Crystal; Symmetry; Case; Functional; Remark; Result; expt.
AgCu3O2; -; (0001) film, about 12 Å thick (on the ordered crystal's own axes), with S for the outermost O; GGA-PBE; -; calculated Eg 0.92 eV; -
lautite (CuAsS); -; Al substituting for As, 1 of 8 replaced; GGA-PBE; -; energy of substitution -0.43 eV; -
GeSi8C3; P3m1; neutral Si vacancy (site 3 of 8), 36-atom cell, from the pure elements; GGA-PBEsol; doubtful; E_form -0.39 eV; -
Y₃AsP₂; Immm, No. 71; -; GGA-PBEsol; -; average distance from P to its 6 nearest neighbors 2.814 Å; -
Ruddlesden-Popper Ba2SnO4; I4/mmm; (001) surface, 13.3 Å film; GGA-PBE; -; E_vac − E_CBM 1.00 eV; -
Zn₂SiO₄ phase II; -; neutral Zn self-interstitial, 28-atom host supercell; GGA-PBE; -; "calculated max. energy gap near EF 1.697 eV; calculated E_LUMO − E_HOMO 1.066 eV"; undoped Zn2SiO4 (willemite, R-3): band gap = 5.4 eV
SbNbS₄; P6̄m2, No. 187; W substituting for Nb, 1 of 4 replaced; MACE-MPA-0 (machine-learned potential); doubtful: it includes the strain energy of another functional's geometry; energy of substitution 0.89 eV; -
W₂MoS₆; Cm, No. 8; freestanding sheet, 2-layer; HSE06@PBE; doubtful; ionisation energy 5.52 eV; -
ordered In₀.₇₅Ga₀.₂₅As; P4̄3m, No. 215; neutral antisite In on the As sublattice, 32-atom host supercell; GGA-PBE; doubtful; "net spin magnetic moment per cell 0.190 Bohr magnetons; largest local spin magnetic moment μ_spin 0.013 Bohr magnetons"; -
Y4MgZnS8; F-43m; P substituting for S (next to 1 Zn), 12.5% P; DFT-LDA; doubtful; "net spin magnetic moment per cell 0.045 Bohr magnetons; largest local spin magnetic moment μ_spin 0.011 Bohr magnetons"; -
CuGaSTe; Pm; -; DFT-LDA; -; density of states within about 0.2 eV of the Fermi energy 0.481 states/eV per atom; -
Tl₃Al₂GaSe₅Te; Cm, No. 8; -; r2SCAN+D4; -; V/N 29.0 Å³/atom; -